DFT results

Formula & Space group & Case & Theory & Remark & Result \\
\hline
intermetallic PtCuAl & - & (110) thin film, about 8 Å thick, with cobalt in place of the outermost copper & GGA-PBEsol & - & calculated energy gap 0.00 eV \\
rhombohedral Y$_{8}$SiBi$_{3}$Te$_{4}$ & R$\bar{3}$m, rhombohedral & - & r²SCAN & - & density of states within about 0.4 eV of the Fermi energy 0.354 states/eV per atom \\
RhPt8 & I4/mmm & - & PET-OMat-S (machine-learned potential) & - & ΔE$_{f}$ -0.01 eV/atom \\
TiTaFeCo & F-43m & (110) surface, 4.2 Å film & vdW-DF2 & - & E$_{vac}$ − E$_{F}$ 3.95 eV \\
hexagonal yttrium zinc gallium germanide Y$_{3}$ZnGa$_{3}$Ge$_{2}$ & P$\bar{6}$2m, hexagonal & - & r²SCAN & - & ΔE$_{f}$ -0.69 eV/atom \\
tetragonal barium lanthanum titanium oxide Ba$_{3}$LaTi$_{4}$O$_{12}$ & P4/mmm, tetragonal & Ba-site Sr (Sr$_{Ba}$) (site 2 of 3), substitution level 1/6 & r²SCAN & - & lattice parameter along the a axis 5.618 Å; lattice parameter c 7.917 Å; mean dopant-site bond length (CN = 12) 2.759 Å; atomic volume change ΔΩ/Ω$_{0}$ -0.798 % \\
monoclinic SnPtS$_{3}$Se & Cm, monoclinic & 2D sheet, 1 monolayer & SevenNet-0+D3(BJ) (machine-learned potential) & - & cleavage energy E$_{cl}$ 0.45 J/m^2 \\
monoclinic Ti$_{5}$SeS$_{3}$ & Cm, monoclinic & - & PET-OMAD-S (machine-learned potential) & - & atomic volume 16.3 Å^3/atom \\
tetragonal intermetallic CaSc$_{4}$Ni$_{5}$(110) & P4/mmm, tetragonal & 9.0 Å slab & DFT-LDA & - & calculated energy gap 0.00 eV \\
tetragonal CsTl$_{3}$Cd$_{2}$Ti$_{2}$O$_{8}$ & P$\bar{4}$, tetragonal & - & HSE & - & volumetric mass density 6.524 g/cc; avg. NN distance r$_{NN}$ 2.121 Å; lattice parameter along the a axis 5.972 Å; lattice parameter c 8.527 Å; Cs–neighbour distance averaged over the 4 closest atoms 2.988 Å; Tl–neighbour distance averaged over the 4 closest atoms 2.825 Å \\
tetragonal intermetallic TaRu$_{5}$Al$_{4}$ & P4/mmm, tetragonal & Ru-site Ir (Ir$_{Ru}$) (next to 4 Al, 6 Ru and 4 Ta), substitution level 1/20 & r²SCAN & - & substitution energy -0.38 eV \\
hexagonal intermetallic Mg$_{2}$La & P6$_{3}$/mmc, hexagonal & Mg-site Cd (Cd$_{Mg}$) (site 1 of 2), substitution level 1/24 & PET-OMat-S (machine-learned potential) & - & substitution energy -0.53 eV \\
tetragonal BaRh$_{2}$GeP(100) & I4mm, tetragonal & 8.0 Å slab & HSE & - & calculated energy gap 0.00 eV \\
tetragonal gold copper germanide Au$_{4}$Cu$_{4}$Ge(001) & I4/mmm, tetragonal & 7.5 Å slab & GGA-PBEsol & doubtful & density of states within about 0.2 eV of the Fermi energy 0.315 states/eV per atom \\
AgAl5 & P3m1 & Au substituting for Ag (site 2 of 2), 1 in 8 & HSE & - & density of states within about 0.4 eV of the Fermi energy 0.324 states/eV per atom \\
rhombohedral intermetallic Pt$_{2}$CuIn$_{4}$ & R$\bar{3}$m, rhombohedral & - & r2SCAN+SOC & - & density of states within about 0.4 eV of the Fermi energy 0.423 states/eV per atom \\